Calculated properties

formula, space group, system, theory, remark, result
interstitial H in amorphous Sn-Zn oxide (Sn:Zn = 1:1), -, "Fermi level at the conduction band minimum, against ½H2", HISS, a learned potential made the glass; not checked against measurements, σ of the defect formation energy E^f over all sampled sites for q = +1 0.24 eV; SD over sites of the formation energy E_f in the -1 charge state (non-hydride configurations excluded at -1) 0.30 eV
gaseous SiEtF2, -, name: ethyldifluorosilicon, G0W0@ωB97X-D3(BJ)//ωB97X-D3(BJ), not checked against measurements, "ionisation energy of occupied level 1, counted from the highest, degenerate levels grouped 9.0 eV; ionisation energy of occupied level 2, counted from the highest, degenerate levels grouped 12.1 eV; ionisation energy of occupied level 3, counted from the highest, degenerate levels grouped 12.7 eV; ionisation energy of occupied level 4, counted from the highest, degenerate levels grouped 13.3 eV; ionisation energy of occupied level 5, counted from the highest, degenerate levels grouped 13.8 eV; ionisation energy of occupied level 6, counted from the highest, degenerate levels grouped 15.1 eV"
"Si(100)-(2×1), with one I on each dimer atom", -, "etch step (*Si)2(*SiI)SiI + Br(g) → (*Si)2SiIBr + *SiI• (Br• breaking the Si-Si dimer bond), 1.18 nm² cell", transition-state theory on HSE06-D3(BJ)//r2SCAN+rVV10 with a ωB97M-V cluster correction, r2SCAN+rVV10 missed its lab check on barriers; includes the strain of a crowded layer; semilocal DFT tends to lower or remove radicals' barriers, "log10 k (k in s⁻¹) at 25 °C, starting from the adsorbed state -2.9; log10 k (k in s⁻¹) at 250 °C, starting from the adsorbed state 3.4; log10 k (k in s⁻¹) at 600 °C, starting from the adsorbed state 6.8"
B1-phase GaN with Li occupying 4.17% and P occupying 4.17% of cation sites, -, "0 GPa, Ga44Li2P2N48 quasirandom supercell, single configuration", r2SCAN+rVV10, this method missed its lab check, energy above the wurtzite phase 818.6 meV per formula unit
zircon-type ZrSiO4, -, "point defect Al_Si, charge state 0, total spin 1/2, point group approx. Cs", r2SCAN on HSE06 geometries, "a lower, rearranged state exists", total spin population on the Al atoms -0.01 electrons; total spin population on the O atoms 1.04 electrons; total spin population on the Si atoms -0.01 electrons; total spin population on the Zr atoms -0.03 electrons
Mg-doped polar orthorhombic HfO2 (Pca2₁) with Mg on 3.12% of cation sites and charge-compensating vacancies on 1.56% of O sites, -, "film orientation (001), biaxial strain +2%, one Hf31MgO63 SQS, switching path: uniform, via Pbcm, oxygen through the cation planes", r2SCAN+rVV10, -, mean displacement of the anion sublattice relative to the cation sublattice 0.729 Å; effective charge of an anion over its travel -2.06 e
reaction CN* → C* + N* on Al/Co-terminated CoAl(110) precovered with 4.4 N per nm², -, 0.91 nm² surface supercell, rev-vdW-DF2, "this method missed its lab check on clean surfaces' barriers; the program warned about an electronic state; the layer rearranges into a higher form than its reference, and a lower one may exist; the surface itself rearranges", reverse activation barrier from the separately adsorbed products 1.18 eV
4H-SiC, P63mc, "Mg on Si's site next to O on C's site, 4H polytype, charge 0, on the Si site with 4 C at 1.88 to 1.89 Å and the C site with 4 Si at 1.88 to 1.90 Å, atom: C with 3 Si at 1.80 to 1.82 Å and 1 Mg at 2.06 Å, 2.1 Å from the defect", HSE06 ΔSCF on r2SCAN geometries, such values missed their lab check, C 1s core-level shift relative to the same site in the perfect crystal -1.27 eV; C 1s core-level binding energy shift relative to the average over C sites in the perfect crystal -1.29 eV
amorphous In-Ga-Zn oxide (In:Ga:Zn = 3:1:2), -, "Ga atom (bonded to 4 O; 3.18 Å from the defect) at interstitial H (charge +1; as a hydroxyl; nearest metals Zn at 2.4 Å, Zn at 2.5 Å, Zn at 2.7 Å, Zn at 2.8 Å and Ga at 3.1 Å)", r2SCAN, "not checked against measurements; a learned potential made the glass; without the cell's charged background, about 0.2 eV higher per unit of positive charge; with the core hole its sign may differ", initial-state ΔBE(Ga 1s) vs. the Ga mean in the defect-free film 0.05 eV; initial-state Ga 1s core-level binding energy shift relative to the same atom in the defect-free structure 0.01 eV
F⁻ attack on Si(OH)3-CH2Si(OH)3 (a cluster representing SiC or SiCO) with Si–C cleavage in water, -, "explicit solvation by 3 further H2O, 1 mol dm⁻³ etchant, by an associative mechanism", ωB97M-V/SMD//B3LYP-D4, this method missed its lab check; the change with temperature is unreliable, "activation free energy at 80 °C (largest rise from the reactants or any earlier minimum) 138.2 kJ mol⁻¹; log10 k (Eyring, per bond, k in s⁻¹, 80 °C, 1 M etchant) -7.6"
vanadium on Mo's site beside O on Te's site in free-standing monolayer 2H-MoTe2, -, -, HSE06, the defect holds the carrier little better than the perfect sheet does; such values missed their lab check, E(-2/-1) - E_VBM 1.71 eV; E_CBM - E(-2/-1) -0.14 eV; (-1/-2) charge transition level relative to the vacuum level -3.50 eV
amorphous phase of In-Ga-Zn-O with 1:3:6 cation stoichiometry, -, "O atom (bonded to 1 Ga and 3 Zn; 3.09 Å from the defect) at an O vacancy (charge +2; the missing O was bonded to 4 Zn; nearest metals Zn at 2.1 Å, Zn at 2.6 Å, Zn at 2.8 Å, Zn at 2.9 Å and Ga at 3.5 Å)", LAK on r2SCAN geometries, such values missed their lab check; a learned potential made the glass, ¹⁷O quadrupolar coupling constant C_Q 3.97 MHz